{"formula": "Y₄Au₃Zn", "sg": "P4/mmm, tetragonal", "xc": "BEEF-vdW", "calculated energy band gap [eV]": 0.0}
{"formula": "Sc₂HfRu₃", "sg": "P4/mmm, tetragonal", "case": "neutral scandium-on-hafnium antisite (Sc_{Hf}), 24-atom simulation cell, with respect to the elemental phases", "xc": "DFT-HSE06", "remark": "doubtful: it includes the strain energy of another functional's geometry", "formation energy [eV]": 0.8}
{"formula": "La₂MoO₆", "sg": "P2₁/c, monoclinic", "case": "neutral molybdenum-on-lanthanum antisite (Mo_{La}), supercell size: 36 atoms", "xc": "DFT-PBEsol", "remark": "doubtful: two programs disagree under PBEsol", "largest single-site spin moment (m_max) [Bohr magnetons]": 1.301}
{"formula": "ordered In₀.₇₅Al₀.₂₅As", "sg": "R3̄m, rhombohedral", "case": "neutral vacant arsenic site (Va_{As}) (next to 3 Al and 3 In), 32-atom simulation cell, with respect to the elemental phases", "xc": "PET-OMAD-S (machine-learned potential)", "formation energy [eV]": 0.7}
{"formula": "FeCo₂Ge₂", "sg": "Pmma, orthorhombic", "case": "gold at the cobalt position (Au_{Co}) (11-fold site), substitution level 1/12", "xc": "DFT-r2SCAN", "DOS within ~0.4 eV of EF [states/eV per atom]": 0.572, "degree of spin polarisation around EF [%]": -28.38, "net μ_spin per cell [Bohr magnetons]": 21.42, "largest single-site spin moment (m_max) [Bohr magnetons]": 2.904}
{"formula": "CsMgBr₃ (cesium magnesium bromide)", "sg": "P6₃/mmc, hexagonal", "case": "neutral vacant magnesium site (Va_{Mg}), supercell size: 30 atoms", "xc": "DFT-r2SCAN", "calculated largest energy gap near the Fermi level [eV]": 4.999, "calculated highest occupied to lowest unoccupied eigenvalue gap [eV]": 0.000}
{"formula": "VNi3Se4", "sg": "P-43m", "case": "Cr substituting for Ni, 1 in 12", "xc": "DFT-PBEsol", "energy of substitution [eV]": 0.4}
{"formula": "Zn4SSe2Te", "sg": "Amm2", "xc": "DFT-PBEsol", "mean atomic volume [Å3/atom]": 23}